DFT results

PBEsol ΔSCF on r2SCAN+rVV10 geometries predicts that a surface Ir atom (bonded to 9 Ir, and to C of the adsorbate; 1.2 Å below the adsorbate-free surface's top heavy atom; one of 2 alike) beside reacted dicobalt hexacarbonyl tert-butylacetylene (split into C10H10Co2O4 (on Ir), CO (on Ir and O) and CO2 (with O from the slab, with no bond to the surface)) on Ir(111)-(2×2) with 0.25 ML of O in fcc sites (adsorbate coverage of 0.98 per nm²) (remark: its lab check passed, but had no case like this; other products may be lower) has an Ir 4f7/2 binding energy (referenced to the Fermi level, calibrated to one measured line) of 60.53 eV and an Ir 4f7/2 chemical shift referenced to the substrate's own Ir 4f7/2 line of -0.28 eV.